hexagonal Al0.67Sc0.33N (layered, basal planes fixed flat) with 6.25% Zn cation-site occupancy and a compensating N-site vacancy fraction of 2.08%, fully relaxed, single Al29Sc16Zn3N47 SQS by r2SCAN+rVV10 => effective coordination number (ECN) of N 4.6, average bond length lav of N 2.016 angstrom
IrAl (Pm-3m), randomly placed Al vacancies, 2.8 per 100 lattice sites, or 6% of the Al sites by GGA-PBEsol => typical nearest-neighbor distance d(Al–Al) 2.95 angstrom, typical shortest Al–Ir distance for each Al atom 2.55 angstrom, typical nearest-neighbor distance d(Ir–Ir) 2.96 angstrom
single O2 molecule in an interstitial position in amorphous 1:1 In-Zn oxide, site next to a void, relaxing at q = 0 to triplet O2 with no O–metal bonds, Fermi level at the CBM, referenced to gas-phase O2 by DD-PBE0 (remark: a learned potential made the glass; not checked against measurements, and a related check on crystals missed; without dispersion; one site in one model) => formation energy at charge 0 0.96 eV, formation energy at charge -1 0.19 eV, formation energy at charge -2 -0.09 eV
clean Cu(111), C atom (in CH3; bonded to 3 H, and to 3 Cu of the surface) of reacted (3-dimethylaminopropyl)dimethylindium (split into C6H15InN (on Cu) and CH3 (on Cu)), areal coverage of 1.14 per square nanometer by RPBE ΔSCF on r2SCAN+rVV10 geometries (remark: its lab check passed, but had no case like this; other products may be lower) => BE(C 1s) relative to the Fermi edge with single-line experimental calibration 283.81 eV